amorphous In-Ga-Zn-O (In:Ga:Zn = 1:1:4), O atom (bonded to 1 In and 3 Zn; 3.19 Å from the defect) at an O vacancy (charge 0; the missing O was bonded to 1 In, 1 Ga and 2 Zn; nearest metals Ga at 1.6 Å, Zn at 1.7 Å, In at 2.4 Å, Zn at 2.6 Å and Zn at 3.3 Å) | HSE06 on r2SCAN geometries (remark: such values missed their lab check; a learned potential made the glass) | C_Q (e²qQ/h) of ¹⁷O 3.05 MHz
amorphous InGaZnO4 (cooled at 3 K/ps), O atom (bonded to 1 Ga and 3 Zn; 3.05 Å from the defect) at an O vacancy (charge 0; the missing O was bonded to 1 Ga and 2 Zn; nearest metals Ga at 1.4 Å, Zn at 1.8 Å, Zn at 1.9 Å, Ga at 2.9 Å and Ga at 3.0 Å) | LAK on r2SCAN geometries (remark: such values missed their lab check; a learned potential made the glass) | C_Q (e²qQ/h) of ¹⁷O 2.12 MHz
amorphous In-Ga-Zn-O (In:Ga:Zn = 10:1:1), O atom (bonded to 4 In; 3.66 Å from the defect) at interstitial H (charge -1; as a hydroxyl; nearest metals In at 2.6 Å, Ga at 2.6 Å, Ga at 2.8 Å, In at 2.8 Å and In at 3.1 Å) | HSE06 on r2SCAN geometries (remark: such values missed their lab check; a learned potential made the glass; it may ionize in a larger cell; metals trap two of the electrons, and in HSE06 such forms are almost never as stable as charge +1; includes a lasting rearrangement of the glass) | C_Q (e²qQ/h) of ¹⁷O 2.41 MHz
amorphous In-Ga oxide (In:Ga = 1:5), O atom (bonded to 3 Ga; 2.71 Å from the defect) at an O vacancy holding one H (charge -1; as H on metal; the missing O was bonded to 3 Ga; nearest metals Ga at 1.8 Å, Ga at 1.9 Å, Ga at 2.2 Å, Ga at 3.3 Å and Ga at 3.9 Å) | HSE06 on r2SCAN geometries (remark: such values missed their lab check; a learned potential made the glass; metals trap two of the electrons, and in HSE06 such forms are almost never as stable as charge +1) | C_Q (e²qQ/h) of ¹⁷O 5.46 MHz
Ga₂O₃ in the amorphous phase, O atom (bonded to 3 Ga; 2.88 Å from the defect) at an O vacancy holding one H (charge -1; as H on metal; the missing O was bonded to 3 Ga; nearest metals Ga at 1.3 Å, Ga at 1.8 Å, Ga at 2.5 Å, Ga at 3.0 Å and Ga at 3.1 Å) | LAK on r2SCAN geometries (remark: such values missed their lab check; a learned potential made the glass; metals trap two of the electrons, and in HSE06 such forms are almost never as stable as charge +1) | C_Q (e²qQ/h) of ¹⁷O 5.23 MHz
amorphous In-Ga-Zn-O (In:Ga:Zn = 2:1:2), O atom (neighbours Ga at 1.90 Å (which has 3 O), In at 2.21 Å (5 O), In at 2.35 Å (6 O), In at 2.41 Å (6 O); 2.64 Å from the defect) at interstitial H (charge -1; as H on metal; nearest metals Ga at 1.6 Å, Ga at 2.1 Å, Zn at 2.9 Å, Ga at 3.2 Å and Ga at 3.2 Å) | DFT-r2SCAN (remark: such values missed their lab check; a learned potential made the glass; usually not the lowest form at this charge) | C_Q (e²qQ/h) of ¹⁷O -3.60 MHz | electric-field-gradient (EFG) asymmetry η 0.15
amorphous In-Ga-Zn oxide (In:Ga:Zn = 2:2:1), O atom (bonded to 4 In at 2.09 to 2.39 Å), defect-free, quenched sample 7 | r2SCAN with semicore states (remark: such values missed their lab check; a learned potential made the glass) | C_Q (e²qQ/h) of ¹⁷O -1.06 MHz
amorphous In-Ga-Zn oxide (In:Ga:Zn = 5:1:3), O atom (bonded to 2 In and 2 Zn at 1.96 to 2.28 Å), defect-free, quenched sample 3 | LAK on r2SCAN geometries (remark: such values missed their lab check; a learned potential made the glass; the sign means little, as η is near 1) | C_Q (e²qQ/h) of ¹⁷O 1.65 MHz
amorphous In-Ga-Zn oxide (In:Ga:Zn = 3:1:2), O atom (bonded to 2 In and 2 Zn; 3.49 Å from the defect) at an O vacancy (charge 0; the missing O was bonded to 1 In, 2 Ga and 1 Zn; nearest metals In at 1.7 Å, Ga at 2.0 Å, Zn at 2.1 Å, Ga at 2.2 Å and In at 3.7 Å) | DFT-r2SCAN (remark: such values missed their lab check; a learned potential made the glass; it may ionize in a larger cell) | C_Q (e²qQ/h) of ¹⁷O -1.73 MHz | electric-field-gradient (EFG) asymmetry η 0.50
amorphous In-Ga-Zn-O (In:Ga:Zn = 2:1:1), O atom (bonded to 3 In at 2.00 to 2.11 Å), defect-free, quenched sample 5 | LAK on r2SCAN geometries (remark: such values missed their lab check; a learned potential made the glass) | C_Q (e²qQ/h) of ¹⁷O 4.27 MHz
amorphous In-Ga-Zn oxide (In:Ga:Zn = 1:3:2), O atom (neighbours Ga at 1.83 Å (which has 4 O), Zn at 1.92 Å (4 O), Zn at 1.92 Å (4 O); 3.5 Å from the defect) at an O vacancy (charge 0; the missing O was bonded to 2 In and 1 Ga; nearest metals Ga at 1.6 Å, In at 1.7 Å, In at 2.2 Å, Zn at 2.7 Å and Ga at 2.7 Å) | DFT-r2SCAN (remark: such values missed their lab check; a learned potential made the glass) | C_Q (e²qQ/h) of ¹⁷O 4.88 MHz | electric-field-gradient (EFG) asymmetry η 0.78
amorphous In-Zn oxide (In:Zn = 1:1), O atom (bonded to 2 In and 2 Zn; 2.80 Å from the defect) at interstitial H (charge -1; as H on metal; nearest metals In at 1.8 Å, In at 2.0 Å, In at 2.9 Å, In at 2.9 Å and In at 3.0 Å) | DFT-r2SCAN (remark: such values missed their lab check; a learned potential made the glass; usually not the lowest form at this charge) | C_Q (e²qQ/h) of ¹⁷O -1.26 MHz | electric-field-gradient (EFG) asymmetry η 0.74
amorphous In-Ga-Zn oxide (In:Ga:Zn = 1:3:6), O atom (bonded to 1 In, 1 Ga and 2 Zn; 3.22 Å from the defect) at an O vacancy holding two H (charge +2; as one H on metal and a hydroxyl; the missing O was bonded to 1 Ga and 3 Zn; nearest metals Ga at 1.8 Å, Zn at 2.1 Å, Zn at 2.3 Å, Zn at 2.8 Å and Zn at 3.3 Å) | DFT-r2SCAN (remark: such values missed their lab check; a learned potential made the glass; the structure isn't a minimum in HSE06) | C_Q (e²qQ/h) of ¹⁷O -2.99 MHz | electric-field-gradient (EFG) asymmetry η 0.24
amorphous indium-zinc oxide (1:3 In:Zn), O atom (bonded to 1 In and 3 Zn; 2.47 Å from the defect) at an O vacancy (charge +2; the missing O was bonded to 1 In and 3 Zn; nearest metals Zn at 2.1 Å, In at 2.2 Å, Zn at 2.3 Å, Zn at 2.4 Å and In at 3.4 Å) | HSE06 on r2SCAN geometries (remark: such values missed their lab check; a learned potential made the glass; includes a lasting rearrangement of the glass) | C_Q (e²qQ/h) of ¹⁷O 5.91 MHz
amorphous In-Ga-Zn oxide (In:Ga:Zn = 5:1:6), O atom (bonded to 1 In and 3 Zn; 3.48 Å from the defect) at an O vacancy (charge +2; the missing O was bonded to 2 In and 2 Zn; nearest metals In at 2.5 Å, Zn at 2.6 Å, Zn at 2.6 Å, Zn at 2.6 Å and In at 2.7 Å) | DFT-r2SCAN (remark: such values missed their lab check; a learned potential made the glass) | C_Q (e²qQ/h) of ¹⁷O 1.13 MHz | electric-field-gradient (EFG) asymmetry η 0.22
amorphous In-Ga-Zn-O (In:Ga:Zn = 3:1:1), O atom (bonded to 1 In, 1 Ga and 1 Zn at 1.84 to 2.21 Å), defect-free, quenched sample 3 | HSE06 on r2SCAN geometries (remark: such values missed their lab check; a learned potential made the glass) | C_Q (e²qQ/h) of ¹⁷O 4.56 MHz
amorphous gallium-zinc oxide (2:1 Ga:Zn), O atom (bonded to 3 Ga; 2.90 Å from the defect) at an O vacancy (charge 0; the missing O was bonded to 2 Ga and 2 Zn; nearest metals Ga at 1.4 Å, Ga at 1.6 Å, Zn at 2.1 Å, Zn at 2.6 Å and Ga at 3.4 Å) | HSE06 on r2SCAN geometries (remark: such values missed their lab check; a learned potential made the glass) | C_Q (e²qQ/h) of ¹⁷O 5.58 MHz